We ran PET-OMat-S+D3(BJ) (machine-learned potential) on ordered MoSe1.5Te0.5 (P3m1, No. 156) (under biaxial strain of +0.75% in the (0001) plane) and found that its cell volume per atom is 21.0 Å3/atom. We ran WC on ZrN (P63/mmc) (-0.8% biaxial strain in the (0001) plane) (remark: doubtful) and found that its mean Fermi speed is 4.807 10⁵ m/s.